{"formula": "ZrHfSe4", "sg": "P-4m2", "xc": "PET-MAD-S 1.6+D3(BJ) (machine-learned potential)", "volume [Å3/atom]": 24}